Calculated properties

HfNa2Se3 [C2/c, No. 15]; r²SCAN+rVV10; net moment 0.0 μB/atom
Cl4Cs2Sr [Pbam, No. 55]; r²SCAN+rVV10; net moment 0.0 μB/atom
Pb2Pt3Se2 [Cmcm, No. 63]; r²SCAN+rVV10; net moment 0.0 μB/atom
Al2MnTe4 [I-4, No. 82]; r²SCAN+rVV10; net moment 0.0 μB/atom
PtSSe [P2_12_12_1, No. 19]; r²SCAN+rVV10; net moment 0.0 μB/atom
yttrium amide [P6_3/m, No. 176]; r²SCAN+D3; net moment 0.0 μB/atom
Li4O5Te [P-1, No. 2]; HSE; net moment 0.0 μB/atom
ScTiIr5P2 [P4/mmm]; GGA-PBEsol; net moment 0.0 μB/atom
Al2Mg6Si [P-62m, No. 189]; r²SCAN; net moment 0.0 μB/atom
MgPo2SbY2 [P-3m1, No. 164]; r²SCAN+rVV10; net moment 0.0 μB/atom
AcIn2Ra [P4/mmm, No. 123]; r²SCAN; net moment 0.0 μB/atom
HgIn [P4/mmm]; r²SCAN; net moment 0.0 μB/atom
rhombohedral antimony telluride [R-3m, No. 166]; vdW-DF3-opt2; net moment 0.0 μB/atom
BaI2·2H2O [C2/c]; r²SCAN; net moment 0.0 μB/atom
Hf2N2Se [Immm]; r²SCAN; net moment 0.0 μB/atom
BMn2Mo [Cmcm, No. 63]; r²SCAN; net moment 0.0 μB/atom